{"compound": "interstitial H in amorphous InGaZnO4 (cooled at 270 K/ps)", "system": "168-atom sample no. 7", "method": "r²SCAN + transition-state theory", "remark": "a learned potential made the glass; the activation energy is too high, to judge by measurements", "log₁₀(D / cm² s⁻¹) in charge state +1 at 100 °C": -17.3, "log₁₀(D / cm² s⁻¹) in charge state +1 at 200 °C": -13.9, "log₁₀(D / cm² s⁻¹) in charge state +1 at 300 °C": -11.7, "log₁₀(D / cm² s⁻¹) in charge state +1 at 400 °C": -10.1}